Compound  Case  Functional  Remark  Initial-state In 1s core-level binding energy shift relative to the In average in the defect-free film [eV]  In 1s BE shift (initial state only, same atom, defective minus pristine) [eV]
amorphous oxide with a metal composition of In:Ga:Zn = 2:3:1  In atom (bonded to 4 O and 1 H; to 5 O without the defect; 2.20 Å from the defect) at an O vacancy holding one H (charge -1; as H on metal; the missing O was bonded to 3 In and 1 Ga; nearest metals Ga at 2.0 Å, In at 2.3 Å, In at 2.3 Å, In at 2.4 Å and Ga at 2.8 Å)  r2SCAN meta-GGA  not checked against measurements; a learned potential made the glass; it may ionize in a larger cell; metals trap two of the electrons, and in HSE06 such forms are almost never as stable as charge +1; includes a lasting rearrangement of the glass; without the cell's charged background, about 0.2 eV higher per unit of positive charge; with the core hole its sign may differ  -0.06  0.24
amorphous In-Zn-O with In:Zn = 2:1  In atom (bonded to 4 O and 1 H; to 6 O without the defect; 1.92 Å from the defect) at interstitial H (charge -1; as H on metal; nearest metals In at 1.9 Å, In at 1.9 Å, In at 2.5 Å, In at 3.1 Å and In at 3.4 Å)  r2SCAN meta-GGA  not checked against measurements; a learned potential made the glass; the structure isn't a minimum in HSE06; usually not the lowest form at this charge; includes a lasting rearrangement of the glass; without the cell's charged background, about 0.2 eV higher per unit of positive charge; with the core hole its sign may differ  0.26  0.35
amorphous oxide with a metal composition of In:Ga:Zn = 4:2:3  In atom (neighbours O at 2.09, 2.19, 2.20 and 2.30 Å; H at 1.76 Å; nearest metal Ga at 3.18 Å; 1.76 Å from the defect) at an O vacancy holding one H (charge -1; as H on metal; the missing O was bonded to 1 In, 1 Ga and 2 Zn; nearest metals Ga at 1.7 Å, Zn at 1.9 Å, Zn at 1.9 Å, In at 2.6 Å and Ga at 3.2 Å)  r2SCAN meta-GGA  not checked against measurements; a learned potential made the glass; metals trap two of the electrons, and in HSE06 such forms are almost never as stable as charge +1; without the cell's charged background, about 0.2 eV higher per unit of positive charge; with the core hole its sign may differ  0.25  -0.38
amorphous In-Ga oxide (In:Ga = 2:1)  In atom (with a share of the trapped electrons; neighbours O at 2.18, 2.22, 2.37, 2.38 and 2.52 Å; nearest metal Ga at 2.72 Å; 3.42 Å from the defect) at an O vacancy holding one H (charge -1; as H on metal; the missing O was bonded to 2 In and 1 Ga; nearest metals Ga at 1.9 Å, In at 2.1 Å, In at 2.3 Å, In at 3.2 Å and Ga at 3.3 Å)  r2SCAN meta-GGA  not checked against measurements; a learned potential made the glass; metals trap two of the electrons, and in HSE06 such forms are almost never as stable as charge +1; without the cell's charged background, about 0.2 eV higher per unit of positive charge; with the core hole its sign may differ  0.34  0.04
amorphous InGaZnO4 (cooled at 270 K/ps)  In atom (with a share of the trapped electrons; neighbours O at 2.10, 2.13, 2.26 and 2.47 Å; nearest metal In at 2.75 Å; 2.95 Å from the defect) at interstitial H (charge -1; as a hydroxyl; nearest metals Zn at 2.3 Å, Zn at 2.4 Å, In at 3.0 Å, Ga at 3.0 Å and In at 3.0 Å)  r2SCAN meta-GGA  not checked against measurements; a learned potential made the glass; metals trap two of the electrons, and in HSE06 such forms are almost never as stable as charge +1; without the cell's charged background, about 0.2 eV higher per unit of positive charge; with the core hole its sign may differ  0.12  0.01
amorphous form of In2O3  In atom (bonded to 6 O; 3.11 Å from the defect) at interstitial H (charge -1; as a hydroxyl; nearest metals In at 2.3 Å, In at 2.6 Å, In at 2.7 Å, In at 2.9 Å and In at 3.0 Å)  r2SCAN meta-GGA  not checked against measurements; a learned potential made the glass; metals trap two of the electrons, and in HSE06 such forms are almost never as stable as charge +1; includes a lasting rearrangement of the glass; without the cell's charged background, about 0.2 eV higher per unit of positive charge; with the core hole its sign may differ  0.26  0.18
amorphous In-Ga-O with In:Ga = 3:1  In atom (bonded to 6 O; to 5 O without the defect; 2.52 Å from the defect) at interstitial H (charge +1; as a hydroxyl; nearest metals Ga at 2.5 Å, In at 2.5 Å, Ga at 2.7 Å, In at 2.7 Å and Ga at 3.0 Å)  r2SCAN meta-GGA  not checked against measurements; a learned potential made the glass; includes a lasting rearrangement of the glass; without the cell's charged background, about 0.2 eV higher per unit of positive charge; with the core hole its sign may differ  0.51  0.30
amorphous In-Ga-Zn oxide (In:Ga:Zn = 3:1:1)  In atom (bonded to 5 O and 1 H; to 5 O without the defect; 1.98 Å from the defect) at interstitial H (charge -1; as H on metal; nearest metals Zn at 1.6 Å, In at 2.0 Å, In at 2.7 Å, Ga at 3.1 Å and In at 3.4 Å)  r2SCAN meta-GGA  not checked against measurements; a learned potential made the glass; usually not the lowest form at this charge; without the cell's charged background, about 0.2 eV higher per unit of positive charge; with the core hole its sign may differ  -0.19  -0.12
amorphous oxide with a metal composition of In:Ga:Zn = 2:1:3  In atom (with a share of the trapped electrons; neighbours O at 2.15, 2.24, 2.32 and 2.34 Å; nearest metal In at 3.35 Å; 1.91 Å from the defect) at an O vacancy (charge 0; the missing O was bonded to 3 In and 1 Zn; nearest metals In at 1.9 Å, Zn at 2.3 Å, In at 2.4 Å, In at 2.5 Å and Zn at 2.8 Å)  r2SCAN meta-GGA  not checked against measurements; a learned potential made the glass; it may ionize in a larger cell; with the core hole its sign may differ  0.44  0.20
amorphous In-Zn-O with In:Zn = 5:1  In atom (bonded to 5 O; to 4 O without the defect; 3.42 Å from the defect) at an O vacancy holding two H (charge 0; as two H on metals; the missing O was bonded to 3 In; nearest metals In at 1.8 Å, In at 2.3 Å, In at 2.4 Å, In at 3.1 Å and In at 3.3 Å)  r2SCAN meta-GGA  not checked against measurements; a learned potential made the glass; with the core hole its sign may differ  -0.07  -0.04
amorphous In-Ga-Zn oxide (In:Ga:Zn = 3:2:1)  In atom (bonded to 5 O; to 6 O without the defect; 3.96 Å from the defect) at an O vacancy (charge 0; the missing O was bonded to 4 In; nearest metals In at 1.7 Å, In at 2.1 Å, In at 2.1 Å, In at 2.3 Å and Ga at 3.3 Å)  r2SCAN meta-GGA  not checked against measurements; a learned potential made the glass; with the core hole its sign may differ  -0.13  0.07
amorphous In-Ga-O with In:Ga = 1:5  In atom (with a share of the trapped electrons; neighbours O at 2.17, 2.21, 2.24, 2.32 and 2.33 Å; nearest metal Ga at 2.66 Å; 1.94 Å from the defect) at an O vacancy holding one H (charge -1; as H on metal; the missing O was bonded to 1 In and 2 Ga; nearest metals Ga at 1.7 Å, In at 1.9 Å, Ga at 2.1 Å, Ga at 3.1 Å and Ga at 3.6 Å)  r2SCAN meta-GGA  not checked against measurements; a learned potential made the glass; metals trap two of the electrons, and in HSE06 such forms are almost never as stable as charge +1; without the cell's charged background, about 0.2 eV higher per unit of positive charge; with the core hole its sign may differ  0.05  -0.10
amorphous oxide with a metal composition of In:Ga:Zn = 5:1:3  In atom (bonded to 5 O; 3.67 Å from the defect) at an O vacancy (charge +2; the missing O was bonded to 1 In, 1 Ga and 1 Zn; nearest metals Ga at 1.8 Å, Zn at 2.1 Å, In at 2.4 Å, Zn at 3.3 Å and In at 3.4 Å)  r2SCAN meta-GGA  not checked against measurements; a learned potential made the glass; without the cell's charged background, about 0.2 eV higher per unit of positive charge; with the core hole its sign may differ  0.10  0.06
amorphous oxide with a metal composition of In:Ga:Zn = 1:1:2  In atom (bonded to 6 O; 3.81 Å from the defect) at an O vacancy (charge +2; the missing O was bonded to 2 In and 2 Zn; nearest metals Zn at 2.3 Å, In at 2.3 Å, In at 2.4 Å, Zn at 2.9 Å and Zn at 3.2 Å)  r2SCAN meta-GGA  not checked against measurements; a learned potential made the glass; includes a lasting rearrangement of the glass; without the cell's charged background, about 0.2 eV higher per unit of positive charge; with the core hole its sign may differ  0.06  0.23
amorphous oxide with a metal composition of In:Ga:Zn = 1:4:1  In atom (bonded to 5 O; to 6 O without the defect; 3.15 Å from the defect) at interstitial H (charge +1; as a hydroxyl; nearest metals Ga at 2.4 Å, Ga at 2.4 Å, Zn at 2.4 Å, Ga at 2.8 Å and Zn at 3.1 Å)  r2SCAN meta-GGA  not checked against measurements; a learned potential made the glass; without the cell's charged background, about 0.2 eV higher per unit of positive charge; with the core hole its sign may differ  0.60  0.31
amorphous In-Ga oxide (In:Ga = 1:1)  In atom (neighbours O at 2.03, 2.14, 2.17, 2.21 and 2.61 Å; H at 1.85 Å; nearest metal In at 3.20 Å; 1.85 Å from the defect) at an O vacancy holding two H (charge 0; as two H on metals; the missing O was bonded to 3 Ga; nearest metals Ga at 1.6 Å, Ga at 2.1 Å, Ga at 2.4 Å, In at 3.3 Å and Ga at 3.4 Å)  r2SCAN meta-GGA  not checked against measurements; a learned potential made the glass; includes a lasting rearrangement of the glass; with the core hole its sign may differ  -0.17  -0.32